Computed values

| Formula | Space group | Case | Functional | Remark | Result | measured |
|---|---|---|---|---|---|---|
| clean alpha-Al2O3 (0001) | - | ordered monolayer of the alcohol C4H10O (R-OH → RO* + H*, R = butyl, H* on a surface anion), 2.56 molecules/nm², 1 per cell | BEEF-vdW on rev-vdW-DF2 geometries | not checked against measurements | energy change per molecule on reaction of the gas with the uncoated surface (negative if energy is released) -1.86 eV | - |
| clean Si(001)-(2×1) with one Sb atom in the nearest equivalent top-layer site not bonded to the reaction site | - | reaction BH3(g) → BH2* + H* (dissociative adsorption) at the two atoms of one dimer (bare Si and bare Si), 2.36 nm² slab cell | HSE06-D3(BJ)//r2SCAN+rVV10 | r2SCAN+rVV10 missed its lab check on barriers | transition-state energy relative to the adsorbed state 0.07 eV; relative energy of the transition state (zero = separated reactants) -2.13 eV; reverse activation energy 0.02 eV | - |
| hexagonal La2O3 | P-3m1 | interstitial Ar | HSE06 hybrid DFT | the guest may have taken a host atom's site | d_min(Ar–O), q = +2 2.55 angstrom | - |
| Al-substituted polar orthorhombic ZrO2 with Al on 6.25% of cation sites and 1.56% of the O sites vacant to compensate it | - | in-plane cell vectors of the polar phase's (001) plane scaled by +3% biaxial strain, own orientation of lowest energy, one special quasi-random Zr30Al2O63 cell | r2SCAN+rVV10 | - | ECN of Al 5.0; mean bond length of aluminum atoms 1.906 angstrom; ECN of Zr 6.2; mean bond length of zirconium atoms 2.140 angstrom; ECN of O 3.1; mean bond length of oxygen atoms 2.122 angstrom | - |
| Ge:Bi (Fd-3m, [Bi] = 8.1×10²⁰ cm⁻³, 1.85% of Ge sites) | - | periodic arrangement of neutral dopant atoms, undoped bulk r2SCAN cell dimensions, without spin-orbit coupling, E_CBM evaluated at L | TASK on r2SCAN geometries | not checked against measurements | EF − EC (rigid-band approximation, undoped host at the same electron concentration) 0.458 eV; rigid-band DOS at EF of the host at the same n-type carrier concentration 3.9e+21 per eV per cm³ | - |
| wet-etch step in which NH3 in water breaks the Zr-O bond of the ZrO2 cluster model Zr(OH)3-OZr(OH)3 | - | 3 additional explicit H₂O, etchant at 1 mol L⁻¹, path starting with binding of the new group at the metal center | B3LYP-D4/C-PCM | this method missed its lab check; the metal has fewer neighbors than in many solids, so may react far more easily than its film; the metal may hold too few waters; ωB97M-V's barriers on metals are below measured ones; forms with a further bridge, which can be much lower, were left out | Gibbs energy change at 25 °C on going from the structure at the foot of the ωB97M-V barrier to the one at its top 63.9 kJ mol⁻¹ | - |
| gas-phase dissociative ionization e⁻ + SnMeEt → SnEt + CH3⁺ + 2 e⁻ | - | - | r2SCAN-D4//ωB97X-D3(BJ) | not checked against measurements | thermodynamic threshold energy at 0 K 12.32 eV | - |
| breakdown of Si(CH3)2(CHCH2) already adsorbed on Al-terminated θ-CuAl2(001) into co-products Si(CH3)2* and CH2CH* | - | - | harmonic transition-state theory on optB88-vdW//rev-vdW-DF2 | the same calculation in rev-vdW-DF2 missed its lab check on barriers | log10 of the rate constant of the forward reaction in s⁻¹ at 200 °C 4.4; log10 of the rate constant of the forward reaction in s⁻¹ at 300 °C 6.0; log10 of the rate constant of the forward reaction in s⁻¹ at 400 °C 7.1; lg(k_rev/s⁻¹) at 300 °C, site-normalised, unit coverages 3.0 | - |
| elementary step SiHF* + * → SiH* + F* on Ru(0001) | - | - | harmonic transition-state theory on RPBE//rev-vdW-DF2 | the barrier may be far too high, as the path may not begin at the reactant's lowest pose | lg(k_rev/s⁻¹) at 300 °C, site-normalised, unit coverages 9.9 | - |
| fluorite-type scandium dihydride | - | - | rev-vdW-DF2 | not checked against measurements | enthalpy of formation -0.72 eV/atom | formation enthalpy = -200.4 kJ/mol (CaF2 type, 298 K) |
| ordered Ga0.125Al0.875N | Cm | Bi_Ga defect, ordered alloy | DD-RSH-CAM | - | luminescence band width at room temperature for capture of a hole by the defect with charge 0 0.57 eV | - |
| BaCuAs | P6_3/mmc | crystal structure from r2SCAN | PBEsol + Boltzmann transport with a constant relaxation time | the same calculation in r2SCAN missed its lab check on Hall coefficients for a constant mean free path; without dispersion, so weakly bound layers or chains may lie too far apart; it has a gap, or nearly one, in some functional, so may be no metal; the mean Hall coefficient's sign depends on the scattering that is assumed; so anisotropic that a polycrystal's value can lie far from the mean | ordinary low-field Hall coefficient RH for B ∥ a at 295 K (negative for electrons) -24.5 ×10⁻¹⁰ m³/C; initial slope dρ_H/dB of the ordinary Hall resistivity at 295 K for B ∥ c (negative if electron-like) 142 ×10⁻¹⁰ m³/C; directionally averaged low-field Hall coefficient R0 at T = 295 K 31.1 ×10⁻¹⁰ m³/C | - |
| Hf_W point defect in suspended monolayer 2H-WSe2 | - | - | rev-vdW-DF2 | - | stable charge state at midgap Fermi level -1 e | - |
| conversion of H2O and SiHF2(OH) to SiF2(OH)2 and H2 in an aqueous medium | - | 1 M undissociated species in pure water, implicit solvent only | DLPNO-CCSD(T)/CBS//B3LYP-D4 plus ωB97M-V/SMD solvation | checked against only a few measurements | Gibbs free energy of reaction at 25 °C -86.1 kJ mol⁻¹ | - |
| BaCuBi | P6_3/mmc | crystal structure from r2SCAN | LAK + Boltzmann transport with a constant mean free path | the same calculation in r2SCAN missed its lab check; without dispersion, so weakly bound layers or chains may lie too far apart; its Fermi surface is small, so slight doping could change this greatly; it has a gap, or nearly one, in some functional, so may be no metal; so anisotropic that a polycrystal's value can lie far from the mean | apparent carrier density 1/(e·abs(⟨RH⟩)) at 295 K 0.00802 ×10²² cm⁻³; ratio of Hall mobility to mean free path (in nm) at 295 K 5.95 cm²/(V s) | - |
| free-standing InSe monolayer with an C adatom | - | - | rev-vdW-DF2 | - | stable charge state at midgap Fermi level 0.00 e | - |